First-principles data

Ga1 In1 N2 [#115], neutral gallium antisite on the indium site (GaIn), 32-atom cell
functional: PBE
mean outward shift of the defect site's first shell of neighbours: -0.156 Å
largest shift of a host atom: 0.156 Å

F1 K1 (110) surface [#225], 3.8 Å film
functional: HSE06@PBE
ionization energy: 7.61 eV
experiment: F1 K1 (Fm-3m): ionisation energy 10.44 eV (photoelectric threshold)

ScAl5N6 [R3], O substituting for N (site 4 of 4), 1 in 12
functional: r2SCAN
remark: doubtful: it includes the strain energy of another functional's geometry
substitution energy: 0.21 eV

2H-WSSe [#186], 2D slab, 3 layers
functional: rev-vdW-DF2
hole mass (harmonic mean over directions): 1.200 m_e

Mo1 Se1 Te1 [#6], 2D slab, 2 layers
functional: optB88-vdW
density of states within about 0.2 eV of the Fermi level: 0.269 states/eV per atom

C2 Nb1 Si1 (10-10) surface [#186], 8.3 Å film
functional: PBEsol
work function: 4.63 eV

Ga4AlP5 [Imm2]
functional: revPBE
calculated band gap: 1.72 eV

Br1 P1 Ti2 (11-20) surface [#187], 10.1 Å film
functional: vdW-DF2
work function: 3.59 eV